Calculated properties

[hybrid DFT (HSE06)] ScAl2F9 (10-10) (P-3m1), top layer a half-occupied layer of F, then AlF, 2 F and ScF, from the bulk band edges: ionization potential = 12.53 eV
[DFT (r2SCAN)] Bi4O7 (110) (P-1), top layer Bi, then O, from the bulk band edges: ionization potential = 4.94 eV
[hybrid DFT (HSE06)] LiSi2B (101) (P42/nmc), top layer Li, then 2 Si, from the bulk band edges: ionization potential = 4.15 eV
[DFT (r2SCAN)] moissanite-6H (carborundum), (10-10)-oriented surface, top layer a half-occupied layer of SiC, then SiC, from the bulk band edges: ionization potential = 5.85 eV; vs experiment: SiC (phase not stated): ionisation energy 6.46 eV (p-type; sum of electron affinity and band gap)
[hybrid DFT (HSE06)] PbTi3O7 (100) (P21/m), top layer a half-occupied layer of Pb, then O, from the bulk band edges: ionization potential = 6.00 eV
[hybrid DFT (HSE06)] SnB4S7 (210) (Pmn21), top layer S, then BS and S, from the bulk band edges: ionization potential = 6.15 eV
[hybrid DFT (HSE06)] Mg2ZnSeS2 (110) (Cmc21), top layer MgZnSeS, then Mg2S2, from the bulk band edges: ionization potential = 6.98 eV
[DFT (r2SCAN)] Ir4Ge5 (P-4c2), (104) surface, ending in Ge over Ge and Ge, from the bulk band edges: ionization potential = 4.69 eV